With r2SCAN+rVV10, we obtain for the reaction N-H* + MoCl5 → N-MoCl4* + HCl at a full inhibitor layer of butyltrihydroxysilane (bound by Si(nBu)(OH)3 + NH2* → SiC4H11O3* + NH3; 3.4 per nm²) on amorphous Si<sub>3</sub>N<sub>4</sub>, surface groups: 4.3 NH<sub>2</sub>/nm² + 4.3 NH/nm² (1.16 nm² supercell) (remark: not checked against measurements; a higher saddle may lie on the way; from a constrained structure, not a true saddle; its edge-sharing tetrahedra may be unusually reactive; its electronic state is in doubt; one patch of a glass that a learned potential made; the slab has a lower form) an activation barrier from the adsorbed state of 2.74 eV.

Calculations on the reaction Ta(NtBu)(NMe2)3 → Ta(NtBu)(NMe2)2* + NMe2* (Ta(NtBu)(NMe2)3 = (tert-butylimido)tris(dimethylamido)tantalum) at a full inhibitor layer of aniline (bound by aniline → C6H6N* + ½ H2; 2.6 per nm²), less one molecule per cell, on bare Mo(110) (1.54 nm² cell, gas at 10 Pa) with transition-state theory on r2SCAN+rVV10 (remark: not checked against measurements; from a constrained structure, not a true saddle; its electronic state is in doubt; the product can fall back, so it assumes a further step that takes 1 s; with estimated vibrations) yield a log10 of net reaction events per site per second at 150 °C, disregarding competing reactions of -0.2, a log10 of net reaction events per site per second at 250 °C, disregarding competing reactions of -3.7 and a log10 of net reaction events per site per second at 350 °C, disregarding competing reactions of -6.1.

With transition-state theory on optB88-vdW//r2SCAN+rVV10, we obtain for the reaction HfCp(NMe2)3 → Hf(NMe2)3* + C5H5* (HfCp(NMe2)3 = (cyclopentadienyl)tris(dimethylamido)hafnium) on clean Pt(111) surface (1.07 nm² supercell, gas pressure 10 Pa) (remark: r2SCAN+rVV10 missed its lab check on sticking probabilities; a lower path may exist; crowded by its periodic images; its electronic state is in doubt; with estimated vibrations) a log10 of net reaction events per site per second at 150 °C, disregarding competing reactions of 0.9, a log10 of net reaction events per site per second at 250 °C, disregarding competing reactions of 3.3, a log10 of net reaction events per site per second at 350 °C, disregarding competing reactions of 4.0 and a log10 of net reaction events per site per second at 450 °C, disregarding competing reactions of 4.0.

Calculations on the reaction HfCpCl3 → C5H4Cl3Hf* + H* (by C-H scission, with the H going to the surface's N; HfCpCl3 = trichloro(cyclopentadienyl)hafnium) on clean distorted cubic-phase TaN(100) (1.54 nm² supercell) with RPBE//r2SCAN+rVV10 (remark: r2SCAN+rVV10 missed its lab check on barriers; a structure isn't fully relaxed; its electronic state is in doubt; the ideal slab's distortion is peculiar to this cell) yield an activation barrier from the adsorbed state of 1.66 eV and a ΔE<sub>TS</sub> (vs. separated reactants) of 0.49 eV.